Calculated properties

Task: estimate the r²SCAN+rVV10 result for a surface O atom (bonded to 2 H and Ga; donating 2 H bonds to O; 0.1 Å below the adsorbate-free surface's top heavy atom) beside reacted MoF6 (split into F5MoO (with O from the slab, on Ga) and F (on Ga)) on hydroxylated (010) surface of β-Ga₂O₃ with OH densities of 5.8 nm⁻² (terminal) and 5.8 nm⁻² (bridging) (surface coverage 0.73 nm⁻²) (remark: other products may be lower).
Answer: O-H bond length (min) 1.00 Å, maximum O–H bond length 1.08 Å, O–Ga bond length 1.85 Å and shortest H···O distance as hydrogen-bond donor 1.37 Å

Task: estimate the r²SCAN+rVV10 result for an O atom (bonded to 2 H, and to Zr of the surface; donating an H bond to O) of intact adsorbed H2O on hydroxylated (-111) surface of monoclinic ZrO₂ with 4.5 bridging OH groups per nm² (surface coverage 0.75 nm⁻²) (remark: a bond of the surface opens).
Answer: O-H bond length (min) 0.96 Å, maximum O–H bond length 1.04 Å, oxygen–zirconium bond distance to the surface 2.26 Å, r(H···O) as hydrogen-bond donor 1.48 Å and height above the topmost non-hydrogen atom of the adsorbate-free surface 0.9 Å

Q: What does r²SCAN+rVV10 give for a surface O atom (bonded to 2 H and Al; donating 2 H bonds to O; level with the adsorbate-free surface's top heavy atom) beside reacted H2S (split into SH (on Al) and H (on O)) on hydroxylated α-Al₂O₃(1-102) surface with 4.1 terminal and 4.1 bridging OH groups per nm² (surface coverage 0.82 nm⁻²) (remark: other products may be lower)?
A: The O-H bond length (min) is 0.99 Å, the maximum O–H bond length is 1.01 Å, the O–Al bond length is 1.90 Å and the shortest H···O distance as hydrogen-bond donor is 1.57 Å.

Q: What does r²SCAN+rVV10 give for a surface O atom (bonded to 2 H and 3 Mg; donating 2 H bonds to O; 0.3 Å above the adsorbate-free surface's top heavy atom) beside reacted WF6 (split into F5OW (with O from the slab, with no bond to the surface) and F (on Mg)) on hydroxylated (111) surface of MgO with a bridging OH coverage of 13.1 nm⁻² (surface coverage 1.09 nm⁻²) (remark: other products may be lower)?
A: The O-H bond length (min) is 0.99 Å, the maximum O–H bond length is 1.01 Å, the O-Mg bond length (min) is 2.16 Å, the maximum O–Mg bond length is 2.35 Å and the shortest H···O distance as hydrogen-bond donor is 1.62 Å.